LDA run on SrCaCu4Al6 in P6/mmm finished: calculated electronic band gap = 0.0 eV
PBEsol+DMFT run on Hf3Co2Zn3 in P-62m finished: largest paramagnetic-state d-shell local moment at long times = 0.071 Bohr magnetons, largest instantaneous d-electron local moment = 1.396 Bohr magnetons, quasiparticle mass enhancement 1/Z = 1.097
HSE06 run on TaMoC2 in P3, No. 143, Nb(Ta) (site 1 of 3), site fraction 1/9 finished: density of electronic states g(E) within roughly 0.4 eV on either side of the Fermi level = 0.230 states/eV per atom
SevenNet-0 (machine-learned potential) run on La2BiSbO8 in I-4 finished: E_form = -2.2 eV/atom
SevenNet-l3i5 (machine-learned potential) run on Y4CSn2 in I4/mmm, No. 139 finished: E_form = -0.7 eV/atom
r2SCAN run on Cs2TaBr2I4 in C2/m, Rb substituting for Cs, 1 in 8 finished: density of electronic states g(E) within roughly 0.4 eV on either side of the Fermi level = 0.710 states/eV per atom
PBEsol+D3 run on LiLuS2 in R-3m, No. 166, As(S), site fraction 1/14 (remark: doubtful: it includes the strain energy of another functional's geometry) finished: substitutional energy = 3.5 eV
HSE06 run on Ba3CaSe4 in Cmmm, No. 65 finished: length of lattice vector a = 9.157 Å, unit-cell edge length b = 12.94 Å, unit-cell edge length c = 4.578 Å, density = 4.702 g/cm^3, mean NN distance = 3.183 Å, average nearest-neighbor distance around Se (CN = 6) = 3.238 Å
r2SCAN+D3(BJ)-ATM run on Cd3Zn2SSe4 in Cm, No. 8, neutral v(Cd) (next to 3 S and 1 Se), 30-site supercell (remark: doubtful: the moment doesn't fit the electron count, so bands are partly filled on this k-mesh) finished: net spin magnetic moment per cell = 1 Bohr magnetons, largest single-site spin moment (m_max) = 0.382 Bohr magnetons
r2SCAN run on Pd3Ni3Ag2AuIn6 in R3, No. 146 finished: E_form = -0.3 eV/atom
rev-vdW-DF2 run on La2Ni2GeSi in P4mm, No. 99, neutral Ge(Si), 24-atom supercell, referenced to the pure elements (remark: doubtful: it includes the strain energy of another functional's geometry) finished: formation energy E_f = 0.0 eV
PBEsol run on Ru5CoAl6 in P4/mmm, neutral Co-on-Ru antisite (site 2 of 3), 24-atom cell, from the pure elements finished: formation energy E_f = 0.2 eV
r2SCAN+D3(BJ)-ATM run on mitrofanovite Pt3Te4 in R-3m, No. 166, Au(Pt) (next to 6 Te), site fraction 1/12 finished: substitutional energy = 1.4 eV
PBEsol run on Ca2H3Br in P-3m1, No. 164, neutral v(Br), 54-site supercell finished: calculated energy separation between the highest filled and lowest empty states = 0.511 eV
MS-B86bl run on V3Cr in P4/mmm, No. 123, Mn(Cr), site fraction 1/8 (remark: doubtful: it includes the strain energy of another functional's geometry) finished: substitutional energy = -0.7 eV
HSE06 run on Sc4IrAl3 in Pmmm, neutral Al vacancy (next to 4 Al, 2 Ir and 8 Sc), 32-atom cell, from the pure elements (remark: doubtful: it includes the strain energy of another functional's geometry) finished: formation energy E_f = 1.3 eV